Task: estimate the PBE+D3(BJ) result for a free-standing 2D crystal of BiSbI6.
Answer: CBM depth below vacuum 3.89 eV

Task: estimate the HSEsol result for a free-standing 2D crystal of boron nitride (+1.5% biaxial strain in its plane).
Answer: CBM depth below vacuum 0.94 eV

Q: What does PBE give for a free-standing 2D crystal of stannous selenide (+0.75% biaxial strain in its plane)?
A: The CBM depth below vacuum is 3.51 eV.

Task: estimate the PBE0@PBE result for a free-standing 2D crystal of BiSbTe3.
Answer: CBM depth below vacuum 4.02 eV

Q: What does PBEsol give for a sheet of TeMoO6 (remark: doubtful)?
A: The CBM depth below vacuum is 7.80 eV.

Q: What does LDA give for a free-standing 2D crystal of W3S4Se2 (+1.2% biaxial strain in its plane) (remark: doubtful)?
A: The CBM depth below vacuum is 4.05 eV.

Task: estimate the revPBE result for a free-standing 2D crystal of zirconium chloronitride (-1.2% biaxial strain in its plane).
Answer: CBM depth below vacuum 4.33 eV

Task: estimate the HSE06 result for a free-standing 2D crystal of Si3H (-2% biaxial strain in its plane).
Answer: CBM depth below vacuum 3.32 eV

Q: What does PBEsol give for a free-standing 2D crystal of Sn2SSe (remark: doubtful: the k-points may have missed a band edge, or a crossing of bands)?
A: The CBM depth below vacuum is 3.39 eV.

Task: estimate the rSCAN result for a free-standing 2D crystal of WPCl (remark: doubtful).
Answer: CBM depth below vacuum 5.67 eV

Q: What does HSE06@PBE give for a sheet of WRe2S3Se3 (+1% biaxial strain in its plane) (remark: doubtful)?
A: The CBM depth below vacuum is 4.01 eV.

Task: estimate the PBE result for a sheet of HfZrN2Br2.
Answer: CBM depth below vacuum 4.51 eV

Q: What does MS2 give for a free-standing 2D crystal of Sn2TiS3Se3 (remark: doubtful)?
A: The CBM depth below vacuum is 5.91 eV.

Q: What does PW91 give for a free-standing 2D crystal of In2Bi2SeTe5 (remark: doubtful)?
A: The CBM depth below vacuum is 4.37 eV.

Task: estimate the LDA result for a sheet of Bi5SbTe9.
Answer: CBM depth below vacuum 4.82 eV

Q: What does RPBE+D3 give for a free-standing 2D crystal of Bi2Se2Te (-1.6% biaxial strain in its plane)?
A: The CBM depth below vacuum is 4.50 eV.